Compound & Symmetry & Method & Remark & Result \\
\hline
rhombohedral NaNbO$_{3}$ & R3c, #161 & r²SCAN & - & Na phonon band center 181 cm-1; Nb phonon band center 256 cm-1; O phonon band center 416 cm-1 \\
CuAlZrS$_{4}$ & Imma, #74 & r2SCAN + spin-orbit coupling & The undoped crystal's own electrons and holes change the coefficient by 10 μV/K or more up to 10¹⁸ per cm³ at 300 K, up to 10¹⁹ at 600 K and up to 10²⁰ at 900 K, and the second set's often at heavier doping and lower temperature too. Those values, of which some even have their sign reversed, hang on the gap, and on giving electrons and holes the same relaxation time. r2SCAN usually makes a gap too narrow. HSE06 gives these bands a gap of 0.86 eV & ratio of c-axis electrical conductivity to relaxation time at 300 K without doping 0.018 ×10¹⁸ per Ω m s; ratio of c-axis electrical conductivity to relaxation time at 600 K without doping 0.38 ×10¹⁸ per Ω m s; ratio of c-axis electrical conductivity to relaxation time at 900 K without doping 1.3 ×10¹⁸ per Ω m s \\